Formula, Space group, Theory, Remark, Highest zone-center phonon frequency [cm-1]
Ir2HgGa, "Fm-3m, #225", PET-MAD-S 1.6 (machine-learned potential), without LO-TO splitting, 171